DFT results

| Compound | Symmetry | Case | Theory | Remark | Result |
|---|---|---|---|---|---|
| 3C-silicon carbide | F-43m, No. 216 | Pd-for-Si substitution (Pd_{Si}) | r²SCAN | - | shortest Pd–C separation, defect charge +2 2.02 Å; off-center displacement of Pd (charge state +2) 0.02 Å; shortest Pd–C separation, defect charge +1 2.04 Å; off-center displacement of Pd (charge state +1) 0.01 Å; shortest Pd–C separation, defect charge 0 2.05 Å; off-center displacement of Pd (charge state 0) 0.01 Å |
| monoclinic gallium(III) oxide | - | H–Li complex (H_{i}–Li_{Ga}), ground-state configuration in each charge state | DD-r2SCAN | not checked against measurements | V_rel (q = 0) 2.6 Å³ |